Simulation summary

- OH/NH-terminated β-Si3N4(0001) (6.0/6.0 per nm²) after swapping 2.0 OH per nm² for Br, reaction OH(surface) + 1/2 Br2(g) → Br(surface) + 1/2 O2(g) + 1/2 H2(g), 1.50 nm^2 surface supercell: HSE06//r2SCAN+rVV10 (remark: not checked against measurements; the starting surface has a lower form) coverage-averaged reaction energy, 0 → this coverage 2.43 eV
- F-terminated α-Al2O3(0001) (15.3 F/nm²), reaction Al(OiPr)2* + F* + iPrOH(g) → Al(OiPr)3* + HF(g) at a top Al atom (originally bonded to 3 O and 3 F), 1.37 nm^2 surface supercell: HSE06-D3(BJ)//r2SCAN+rVV10 (remark: not checked against measurements; a state may be metastable) ΔE_uptake of the ligand 1.50 eV
- bare, unpassivated (100) TiN, C atom (bonded to 3 H and C; one of 4 alike) of intact adsorbed Si(OEt)4, at a coverage of 0.86/nm²: r2SCAN on r2SCAN+rVV10 geometries (remark: the hole is probably overscreened in this small cell) atoms-in-molecules (AIM) charge on C with the core vacancy present and its charge counted -1.15 e, adsorbate Bader electron gain in the core-hole state (overstates charge transfer) 0.60
- germanium dangling bond with two Si back-bonds and one Ge back-bond near the SiO2/Si0.5Ge0.5(001) interface, Si0.5Ge0.5 relaxed, 0.5 Å into the Si0.5Ge0.5 from interface 2, total charge 0, reaction: Ge• + HCl → Ge-Cl + H: r2SCAN (remark: one path at one site in one model; not checked against measurements) reaction energy for infinitely separated reactants and products 1.17 eV
- Ru2Al3 in I4/mmm, #139, Ar_i diffusion: r2SCAN+rVV10 on rescaled r2SCAN geometries (remark: not checked against measurements; the small cell strains the interstitial, raising its energy; the small cell strains the saddle, raising its energy; a lower path may have been missed) activation energy for migration in the (001) plane neglecting zero-point energy 0.74 eV, Em in the (001) plane (incl. r2SCAN ZPE) 0.74 eV
- SiMe4 adsorbed on Ge(100)-(2×1), with one OH and one H on each dimer, and every OH on the same side of the row, coverage 0.78 per nm², intact: r2SCAN+rVV10 shortest nonbonded C···H distance between adsorbate C and surface H 2.70 Å
- a-SiC:H with 42 at.% H (modeled as Si40C44H60), reaction Si-C + H2S → Si-SH + H-C of one molecule with one Si-C bond, at one 1.89 Å Si–C bond chosen for a low-energy product, with the attacked Si bonded to 4 C and the leaving C bonded to 1 H and 3 Si at 84°, 113° and 116° to the bond: r2SCAN+rVV10 (remark: not checked against measurements; the glass is a bond-switching model) reactant complex energy with respect to the isolated molecule and the empty glass 0.16 eV
- Sn substituting for Ga near the a-HfO2/a-InGa3Zn2O8 interface, 5-coordinated site (all O) in amorphous InGa3Zn2O8, 1.4 Å away from interface 1: r2SCAN (remark: one site in one model; shallow levels aren't counted; includes a wider rearrangement of the stack; a lower state of another sort isn't counted) stable charge state across the a-InGa3Zn2O8 band gap 1 e
- clean Co(0001), C atom (bonded to 3 H and N; one of 6 alike) of intact adsorbed SiH(NMe2)3, at a coverage of 1.19/nm²: PBEsol ΔSCF on r2SCAN+rVV10 geometries (remark: its lab check passed, but had no case like this; at best metastable, as a reacted form is lower; the hole is probably overscreened in this small cell) binding energy of the C 1s photoemission line (zero at the Fermi level, calibrated using one measured line) 285.86 eV
- Si(110) with adsorbed H covering the rest of the surface, band of the antisymmetric Si-H stretch of SiH3 bonded to Si (one mode per cell) at the reacting site after the step Si2H6(g) → SiH3* + SiH3* (at two bonded surface atoms (bare Si and bare Ge)), supercell cross-section 1.3 nm²: PBEsol (remark: not checked against measurements; the product may have lower forms; rough, from few k-points) integrated IR absorption intensity per cell, summed over both in-plane polarisations 68 km/mol
- the reaction Mo(N(CH3)2)4* → Mo(CH3NCH2)(N(CH3)2)3* + H* on Si-terminated tetragonal MoSi2(112) precovered with 4.8 I per nm², 1.65 nm² cell: optB88-vdW//rev-vdW-DF2 (remark: the same calculation in rev-vdW-DF2 missed its lab check on clean surfaces' barriers; the layer rearranges into a higher form than its reference, and a lower one may exist; any barrier to entering the layer is left out) Ea,app (from the gas-phase reactant) -0.54 eV
- anatase (titanium(IV) oxide), Gd at the Ti position: DD-RSH-CAM (remark: a charge may not be stable; this method missed its lab check; 4f levels left out) (2+/+) thermodynamic transition level above the valence band edge 1.46 eV, (2+/+) thermodynamic transition level below the conduction band edge 3.20 eV, (+/0) thermodynamic transition level above the valence band edge 1.62 eV, (+/0) thermodynamic transition level below the conduction band edge 3.04 eV
- zinc blende carborundum, Au at the Si position, spin state with total moment 3 μB for defect charge 0 and 2 μB for defect charge -1: HISS (remark: the spin is unsure) mass-weighted displacement ΔQ between charge states 0 and -1 1.02 amu^½ Å, maximum atomic displacement between charge states 0 and -1 0.06 Å
- amorphous Hf2Si2O5N2, reaction Si-O + NH3 → Si-NH2 + H-O of one molecule with one Si-O bond, at one 1.61 Å bond picked for a low transition state, with the attacked Si bonded to 3 O and 1 N, and the leaving O to 1 Si and 1 Hf at an angle of 166° to the bond: r2SCAN+rVV10 (remark: barely checked against measurements; a learned potential made the glass; other bonds change too; probably about 0.2 eV too low, to judge by coupled cluster on molecules; the search is unsure in glasses with a metal; the highest of 2 saddles; includes the molecule's move from another atom, where it may react more easily; the attacked bond doesn't fully break; a higher saddle may lie on the way) ΔE‡ relative to the molecule's lowest minimum beside the bond 1.21 eV
- gold dialuminide in Fm-3m, #225, Ag diffusion by exchange with a vacancy, substituting for Al, as a complex with a vacant Al site: PBEsol on r2SCAN geometries (remark: not checked against measurements; activation energies built on it missed their lab check) migration barrier in all three dimensions 0.94 eV, peak energy of the highest impurity–vacancy exchange step, measured from the most strongly bound impurity–vacancy pair 0.78 eV
- the reaction AlCl3I* → AlCl3* + I* on Al/Cu-terminated η2-CuAl(001) (axes b < c < a): rev-vdW-DF2 transition-state Al–I bond length for the bond being broken 3.42 Å, imaginary frequency of the transition state (magnitude, rigid slab) 32 1/cm, net QTAIM charge on the adsorbate in the transition state -1.19 e, zero-point energy contribution to the forward activation barrier 0.00 eV
- Mo(acac)3 adsorbed on Mo(110) precovered with 1.1 acac per nm², 1.75 nm² cell, acac: acetylacetonate: rev-vdW-DF2 (remark: the layer rearranges into a higher form than its reference, and a lower one may exist; the search may have missed a lower arrangement of the layer) longest C-O bond length in the adsorbate 1.42 Å
- tetraboron carbide in Cm, #8, Cl at the C position, at the 2a Wyckoff position, CN = 4 (B), d_avg = 1.56 Å, growth conditions most favourable for incorporation, Δμ(Cl) = -1.49 eV, Δμ(C) = -0.55 eV, zero = pure element: r2SCAN with HSE06 band edges (remark: not converged with the cell's size; not checked against measurements) defect formation energy ΔHD,q (q = +2, EF = EV) 3.32 eV
- product complex of the gas-phase protolysis Ni(acac)2 + HI → Ni(acac)I + Hacac, triplet; Hacac: acetylacetone (enol), acac: acetylacetonate: ωB97X-D3(BJ) (remark: a ground state's spin is unsure) entropy change from the isolated reactants at 298 K and 1 bar -139.1 J/(mol K)
- (101)-oriented alpha-cristobalite SiO2 with 4.9 Q3 Si-OH surface sites per nm², band of the bend of CH bonded to two C and Ru (mixed with the skeletal bend at CH bonded to two C and Ru; the 6th highest in wavenumber of 6 such; 5 modes per cell) at the reacting site before the step O-Ru(C5H5)(CO)2* + H2O → O-Ru(OH)(CO)2* + CpH (earlier: RuCpEt(CO)2 binds at O-H and loses Et as C2H6), supercell cross-section 1.6 nm²: r2SCAN+rVV10 (remark: such values missed their lab check in r2SCAN+rVV10) ω_harm (lowest mode of the band) 824 1/cm, harmonic wavenumber of the highest mode in the band 875 1/cm
- gaseous SnMe(NMe2)2, name: bis(dimethylamido)(methyl)tin: binary-encounter-Bethe (BEB) theory on G0W0 levels//ωB97X-D3(BJ) (remark: not checked against measurements) 50 eV total electron ionisation (EI) cross-section 24.7 Å², 70 eV total electron ionisation (EI) cross-section 25.7 Å², 100 eV total electron ionisation (EI) cross-section 24.6 Å², 200 eV total electron ionisation (EI) cross-section 19.1 Å², 500 eV total electron ionisation (EI) cross-section 11.0 Å², 1000 eV total electron ionisation (EI) cross-section 6.60 Å²
- amorphous InGaZnO4 surface model (OH coverage = 6.9 nm⁻²), band of the bend of OH bonded to Ga and In (the higher in wavenumber of 2 such; one mode per cell) at the reacting site before the step O-MoO2Cl* + H2O → O-MoO2(OH)* + HCl (earlier: MoO2Cl2 binds at O-H and loses Cl as HCl), supercell cross-section 1.2 nm²: r2SCAN+rVV10 (remark: not checked against measurements; one small patch, and a learned potential made the glass) IR band intensity per simulation cell (electric field along the surface normal) 0.4 km/mol
- hydroxylated h-La2O3(0001) (10.0 OH nm⁻²), band of the O-H stretch of OH bonded to three La (7 modes per cell), supercell cross-section 1.2 nm²: rev-vdW-DF2 (remark: such values missed their lab check in r2SCAN+rVV10; one of several forms of this termination) harmonic vibrational frequency (intensity-weighted average) 3672 1/cm
- monoclinic HfO2 in P21/c, Al on Hf's site next to La on Hf's site, charge -1, spin 1/2, about C1 symmetry, nucleus: Hf with 7 O at 2.06 to 2.21 Å, 3.06 Å from the atom with the most spin: r2SCAN on HSE06 geometries (remark: this charge is never the stable one; the isotropic part lacks core polarization) A_iso(¹⁷⁷Hf) -9.86 MHz, dipolar ¹⁷⁷Hf hyperfine coupling constant T (A∥ = a_iso + 2T) -0.46 MHz
- CH2(ads) on Rh(111) precovered with cyclopentadienyl (Cp) groups at 1.9 per nm², cell cross-section 1.57 nm^2: RPBE//rev-vdW-DF2 (remark: the same calculation in rev-vdW-DF2 missed its lab check on clean surfaces; the clean surface's cell may differ in width) shift in adsorption energy vs. the clean surface (positive if weaker) 0.12 eV
- Si(OH)-Si bond at a vertex of a ten-atom silicon cage with H caps, as on Si(111), under aqueous H2O2/NH3 oxidation, stepwise oxidation mechanism, with 3 additional explicit waters, etchant as a preformed complex at 1 M: r2SCAN-D4/SMD//B3LYP-D4 (remark: this method missed its lab check; no saddle was found, so a constrained structure stands in for it; in ωB97M-V/SMD it lies below a neighboring minimum, so is no barrier from that side) Gibbs free energy of TS2 (Si–Si bond cleavage) relative to the separated reactants at 25 °C 59.8 kJ/mol
- reaction SiH2Cl2* → SiHCl2* + H* on Si-terminated PtSi(011) (axes b < a < c) precovered with 4.4 PF3 per nm², cell cross-section 1.58 nm^2: rev-vdW-DF2 (remark: the layer has a lower arrangement that the search missed; the barrier may be too high, as the path starts above the reactants' lowest state; the layer rearranges into a higher form than its reference, and a lower one may exist; the search may have missed a lower arrangement of the layer) transition-state Si–H bond length for the bond being broken 1.65 Å, imaginary frequency of the transition state (magnitude, rigid slab) 332 1/cm, net QTAIM charge on the adsorbate in the transition state -0.18 e, zero-point energy contribution to the forward activation barrier -0.08 eV
- Zr2Al2O7 in non-crystalline form, reaction Al-O + H2 → Al-H + H-O of one molecule with one Al-O bond, for one 1.81 Å Al–O bond chosen for a low-energy transition state, attacked Al bonded to 5 O, leaving O bonded to 1 Al and 2 Zr at 101° and 125° to that bond: PBE0-D3(BJ) on r2SCAN+rVV10 geometries (remark: the same calculation in r2SCAN+rVV10 missed its lab check on reaction energies; a learned potential made the glass; other bonds change too; the search is unsure in glasses with a metal; the attacked bond doesn't fully break) ΔE_rxn (vs. free molecule + empty glass, negative = favourable) 0.80 eV
- Ru(0001), with a quarter layer of O in hcp hollows (2×2), band of the rock of CH3 bonded to Si (the highest in wavenumber of 3 such; 3 modes per cell) at the reacting site after the step SiMe3(NMe2) → SiMe3* + NMe2*, 1.0 nm² cell: r2SCAN+rVV10 (remark: the product may have lower forms) relative contribution of the named vibration to the band 69 %
- amorphous InZnO_x (In/Zn = 1/5), Zn atom (bonded to 5 O; 2.72 Å from the defect) at interstitial H (charge -1; as H on metal; nearest metals Zn at 1.7 Å, In at 1.9 Å, Zn at 2.7 Å, Zn at 2.8 Å and Zn at 3.0 Å): r2SCAN (remark: not checked against measurements; a learned potential made the glass; usually not the lowest form at this charge; includes a lasting rearrangement of the glass; without the cell's charged background, about 0.2 eV higher per unit of positive charge; with the core hole its sign may differ) ΔEB(Zn 1s, initial state) with respect to the pristine-film Zn average -0.33 eV, ΔEB(Zn 1s, initial state) with respect to the same site in the defect-free cell 0.10 eV
- amorphous 1:3:6 indium-gallium-zinc oxide, Zn atom (with a share of the trapped electrons; neighbours O at 1.85, 1.85 and 1.99 Å; nearest metal Ga at 2.83 Å; 2.65 Å from the defect) at an O vacancy (charge 0; the missing O was bonded to 4 Zn; nearest metals Zn at 1.6 Å, Zn at 1.8 Å, Zn at 1.9 Å, Zn at 2.6 Å and Ga at 3.5 Å): HSE06 ΔSCF on r2SCAN geometries (remark: not checked against measurements; a learned potential made the glass) Zn 2p chemical shift in binding energy, referenced to the average of all Zn sites in the defect-free film 0.41 eV
- ordered Hf0.5Zr0.5O2 in Pc, #7, W at the Hf position, polar orthorhombic phase, Hf and Zr in alternate (001) planes, charge -1, spin 3/2, about C1 symmetry, nucleus: O with 1 Hf at 2.03 Å and 2 Zr at 2.03 to 2.14 Å, 2.8 Å from the atom with the most spin: HSE06 ¹⁷O HFC principal value Aii (lowest in magnitude) -8.96 MHz, ¹⁷O HFC principal value Aii (second largest in magnitude) -9.02 MHz, ¹⁷O HFC principal value Aii (greatest in magnitude) -12.0 MHz, core correction A1c to the ¹⁷O Fermi-contact hyperfine coupling 0.46 MHz